Calculated properties

Compound, Space group, Functional, V/N [Å3/atom]
CaFeO5As, No. 19, hybrid DFT (HSE06), 12.7
Mn5Ir, Cmmm, DFT (r2SCAN), 14.1